Computed values

Formula; Space group; Functional; Calculated minimum direct energy gap [eV]
monoclinic Li4Ba2SrCaP4; C2/m, #12; r2SCAN; 1.350